Simulation summary

formula, symmetry, case, functional, result
Cd5S3Se2, "C2, No. 5", "neutral v_Cd (site 1 of 3), 30-atom cell", DFT-r2SCAN, average outward breathing displacement of the defect's nearest neighbours -0.421 angstrom; displacement d_max of the most displaced host atom 0.903 angstrom
Ag-Cu-Sn compound AgCu4Sn, "F-43m, No. 216", "Pb_Sn, 1 in 4", DFT-PBEsol, electronic density of states near the Fermi level (within about 0.4 eV) 0.367 states/eV per atom
Y5Au2Sb (yttrium gold antimonide), "I4/mcm, No. 140", -, DFT-r2SCAN, cell parameter a 8.072 angstrom; length of lattice vector c 13.06 angstrom
Sr-Mg-Zn compound Sr2Mg6Zn3, "P-62m, No. 189", "(10-10) slab, 7.4 Å film", WC, electronic density of states near the Fermi level (within about 0.2 eV) 0.748 states/eV per atom